{"compound": "tetragonal MgLa₂SiO₆", "space_group": "#87", "system": "lithium-on-magnesium substitution (LiMg), sublattice concentration 1/4", "method": "vdW-DF-cx", "calculated widest gap near the Fermi level [eV]": 3.466, "calculated gap between filled and empty levels [eV]": 0.000}
{"compound": "cubic IrO₂", "space_group": "#205", "method": "LAK", "density of states within about 0.4 eV of the Fermi level [states/eV per atom]": 0.641}
{"compound": "tetragonal Ba₂AgZn₄Al₃", "space_group": "#115", "method": "HSE06 hybrid DFT", "density of states within about 0.4 eV of the Fermi level [states/eV per atom]": 0.429}
{"compound": "orthorhombic LaYbS₃", "space_group": "#63", "method": "TM", "density of states within about 0.4 eV of the Fermi level [states/eV per atom]": 0.005}